{"formula": "low-density amorphous InGaZnO4 (5.24 g/cm³)", "case": "O atom (neighbours Ga at 1.82 Å (which has 4 O), Zn at 1.92 Å (4 O), Zn at 1.98 Å (3 O); 2.96 Å from the defect) at interstitial H (charge -1; as H on metal; nearest metals Zn at 1.6 Å, Zn at 1.7 Å, Ga at 2.7 Å, Zn at 3.1 Å and In at 3.1 Å)", "xc": "r²SCAN", "remark": "such values missed their lab check; a learned potential made the glass; usually not the lowest form at this charge", "¹⁷O quadrupole coupling constant (C_Q) [MHz]": 3.73, "asymmetry parameter η of the electric field gradient tensor": 0.67}